First-principles data

Calculations on TaV3Co4Ge4 (space group P-1) with HSE yield a density of states N(E) averaged over approximately E$_{F}$ ± 0.4 eV of 0.324 states/eV per atom.

With GGA-PBEsol, we obtain for GeAs2S2Te2 (space group Pmm2) (on the lattice of GeSb2S2Te2) a density of states N(E) averaged over approximately E$_{F}$ ± 0.4 eV of 0.339 states/eV per atom.

With DFT-LDA, we obtain for Fe$_{6}$C$_{3}$N$_{2}$ (space group No. 166) a density of states N(E) averaged over approximately E$_{F}$ ± 0.4 eV of 0.888 states/eV per atom.

With GGA-PBEsol, we obtain for Sr2NiO3I (space group P4/nmm) a density of states N(E) averaged over approximately E$_{F}$ ± 0.4 eV of 0.490 states/eV per atom, a spin polarization near E$_{F}$ of 12.13 %, a VRH shear modulus G of 22.58 GPa, a Hill-averaged Young's modulus of 56.20 GPa, an elastic tensor component C$_{11}$ of 115.7 GPa and an elastic tensor component C$_{12}$ of 45.29 GPa.